First-principles data

| compound | space group | system | functional | result |
|---|---|---|---|---|
| In4Se3S2 | C2/m | germanium substituting for indium (next to 3 S and 3 Se), on 1 of 12 sublattice sites | r2SCAN | lattice constant a 13.41 Å; lattice constant b 3.944 Å; lattice constant c 9.885 Å; mean distance from the doped site to its 6 nearest neighbours 2.786 Å; change in volume per atom -0.116 % |
| HfZr3CN3 | Pm-3m | - | r2SCAN | lattice constant a 4.602 Å |
| Pb3SnSe4 | Cmmm | bismuth substituting for lead (site 2 of 2), with 8.33% bismuth | r2SCAN | lattice constant a 8.762 Å; lattice constant b 12.27 Å; lattice constant c 4.298 Å; mean distance from the doped site to its 6 nearest neighbours 2.993 Å; change in volume per atom -0.248 % |
| HfNbCuSi2 | C2/m | zirconium substituting for niobium, on 1 of 6 sublattice sites | r2SCAN | lattice constant a 9.721 Å; lattice constant b 3.801 Å; lattice constant c 9.384 Å; mean distance from the doped site to its 8 nearest neighbours 2.807 Å; change in volume per atom 1.020 % |
| Cr2Rh2C | R-3m | - | PBEsol | lattice constant a 2.709 Å; lattice constant c 25.92 Å; density 9.728 g/cm³; mean distance to the nearest neighbour 2.187 Å; shortest distance between two atoms 1.937 Å |
| strontium orthovanadate (Sr3V2O8) | R-3m | bromine substituting for oxygen (2-fold site), on 1 of 16 sublattice sites | r2SCAN | lattice constant a 5.681 Å; lattice constant c 20.73 Å; change in volume per atom 5.675 % |
| Ca2MgPt4Ge3 | C222 | Ni substituting for Pt (site 2 of 3), 1 in 12 | r2SCAN | lattice constant a 5.934 Å; lattice constant b 5.890 Å; lattice constant c 10.70 Å; mean distance from the doped site to its 4 nearest neighbours 2.373 Å; change in volume per atom -1.065 % |
| ZrGe | Pnma | Al substituting for Ge, 1 in 16 | r2SCAN | lattice constant a 7.115 Å; lattice constant b 3.913 Å; lattice constant c 5.416 Å; mean distance from the doped site to its 9 nearest neighbours 2.796 Å; change in volume per atom 0.239 % |